formula & symmetry & system & method & remark & core-level Ba 3d binding-energy shift (relative to Ba on Hf's site at charge -2) [eV] \\
\hline
monoclinic HfO$_{2}$ & P2$_{1}$/c & hydrogen-barium pair (H$_\text{i}$–Ba$_\text{Hf}$), charge -3, on the O site with 3 Hf at 2.04 to 2.14 Å, atom: Ba with 7 O at 2.37 to 2.70 Å and 1 H at 2.57 Å, part of the defect & HSE06 ΔSCF on r2SCAN geometries & such values missed their lab check, which had only other elements & -0.01 \\